Computed values

Ta3Mo (Immm), (015) surface
functional: r2SCAN meta-GGA
WF: 4.0 eV

potassium barium phosphate (KBaPO<sub>4</sub>) (Pnma, #62), neutral Ba monovacancy (VBa)
functional: r2SCAN meta-GGA
M<sub>tot</sub>(with vacancy) − M<sub>tot</sub>(pristine): 1.98 μB

Zn<sub>3</sub>InGaO<sub>6</sub> (R3m, #160)
functional: r2SCAN meta-GGA
E<sub>form</sub>: -1.8 eV/atom

(20-21) Nb<sub>4</sub>GaC<sub>2</sub> surface (P6<sub>3</sub>/mmc, #194)
functional: r2SCAN meta-GGA
specific surface energy: 2.4 J/m^2

Cu2ZnSiS4 (Pc)
functional: HSE06 with spin-orbit coupling where it matters, at 300 K
hole density-of-states effective mass (HSE06): 2.01 m₀

TbTiO3Cl (C2/m)
functional: HSE06 hybrid DFT
remark: 4f levels left out
calculated energy gap: 4.9 eV

In<sub>16</sub>BiAs<sub>15</sub> (I-43m, #217)
functional: r2SCAN+rVV10
shear modulus: 27 GPa
modulus of elasticity: 71 GPa

NiZnGa (P42/mmc)
functional: r2SCAN+rVV10
E<sub>form</sub>: -0.3 eV/atom

Sr<sub>2</sub>Sb<sub>2</sub>S<sub>5</sub> (Pca2<sub>1</sub>, #29)
functional: HSE06 hybrid DFT
calculated minimum vertical gap between the valence and conduction bands: 1.83 eV
calculated band gap with SOC: 1.80 eV

(01-1) Ag<sub>8</sub>Hg<sub>3</sub>Sn<sub>4</sub>WSe<sub>16</sub> surface (P1, #1)
functional: r2SCAN+rVV10
remark: perhaps lowered by a distortion
specific surface energy: 0.3 J/m^2

thortveitite-type magnesium pyroarsenate (C2/m, #12)
functional: HSE06 hybrid DFT
HSE06 conduction-band complexity factor: 1
HSE06 conduction-band effective mass in the light-mass direction: 0.37 m₀
m<sub>e</sub>* (HSE06, heaviest direction): 0.46 m₀
assured N<sub>v</sub>*K* for electrons (HSE06): 1
assured conduction-band density of states effective mass at the HSE06 level: 0.42 m₀
minimum vertical separation between the two lowest conduction bands near the CBM (HSE06, up to 5 eV): 3.57 eV

Li2FePd3 (Cmmm)
functional: r2SCAN meta-GGA
bulk modulus B<sub>0</sub>: 105 GPa

Ba<sub>2</sub>ZnSi<sub>2</sub>O<sub>7</sub> (C2/c, #15)
functional: r2SCAN+rVV10
net magnetization: 0.0 μ_B/atom

Sc20Si4CS16 (P-4), no spin
functional: r2SCAN meta-GGA
E<sub>form</sub>: -1.7 eV/atom

(120) AlGe surface (P2<sub>1</sub>/c, #14)
functional: r2SCAN meta-GGA
specific surface energy: 0.7 J/m^2

rubidium cadmium chloride (RbCdCl<sub>3</sub>) (Pnma, #62)
functional: r2SCAN+rVV10
net magnetization: 0.0 μ_B/atom

(2-1-11) PdAu<sub>2</sub>Te<sub>6</sub> surface (P-31m, #162)
functional: optB86b-vdW
specific surface energy: 0.4 J/m^2

Cr<sub>3</sub>MnAl<sub>2</sub> (P4mm, #99), nonmagnetic calculation
functional: r2SCAN meta-GGA
bulk modulus B<sub>0</sub>: 207 GPa

Sr<sub>2</sub>Al<sub>2</sub>SiO<sub>7</sub> (P2<sub>1</sub>, #4)
functional: HSE06 hybrid DFT
calculated energy gap: 6.0 eV
experiment: Sr2Al2SiO7 (tetragonal, P-421m): optical gap = 5.72 eV (powder, host absorption edge, undoped, diffuse reflectance)

cubic GeTe (Fm-3m)
functional: HSEsol
calculated energy gap: 0.3 eV
experiment: GeTe (amorphous): optical gap = 0.7 eV (amorphous)

Mg<sub>5</sub>Au<sub>2</sub> (P6<sub>3</sub>/mmc, #194)
functional: r2SCAN meta-GGA
shear modulus: 30 GPa
modulus of elasticity: 77 GPa

Pd<sub>4</sub>Zn (R-3m, #166)
functional: r2SCAN+rVV10
remark: the magnetic order is undecided
maximum local magnetic moment: 0.29 μB
saturation magnetic polarisation J<sub>s</sub>: 0.00 T
magnitude of the spin polarisation P at the Fermi energy: 0.00 %
magnetic energy difference ΔE = E<sub>other</sub> − E<sub>FM</sub> (lowest-energy other order): 0.0 meV per magnetic atom

CeNi(BO<sub>3</sub>)<sub>2</sub> (R-3, #148)
functional: r2SCAN+U
particle elongation (Gibbs–Wulff construction): 1
particle flatness (Wulff model): 1.358
Wulff area ratio A<sub>hkl</sub>/A<sub>total</sub> for the dominant form: 75 %
average surface energy of the equilibrium crystal shape: 0.86 J/m^2
5 nm particle formation energy: -2.617 eV/atom

K<sub>3</sub>BiAs<sub>6</sub>Se<sub>12</sub> (P-3, #147), neutral Se monovacancy (VSe)
functional: r2SCAN meta-GGA
M<sub>tot</sub>(with vacancy) − M<sub>tot</sub>(pristine): 0.00 μB